First-principles data

the Ca-Pt-Au-Sn compound Ca2Pt4AuSn3 (space group P-4m2) was studied in r²SCAN, where its cell parameter a equals 4.146 Å and its length of lattice vector c equals 12.35 Å.
Within SevenNet-l3i5+D3(BJ) (machine-learned potential), the hafnium selenide HfSe2 (space group Pca21) is found to have an atomic volume of 21.9 Å³/atom.